GGA-PBE predicts that cubic Ba₂ZrSnO₆ (space group Fm3̄m) ([111] axis strained uniaxially by -0.75%) (remark: doubtful) has a hole conductivity effective mass (directional harmonic mean) of 1.227 mₑ.